[hybrid DFT (HSE06)] Au2HfCl2Br4 in C2/m: theoretical band gap = 2.53 eV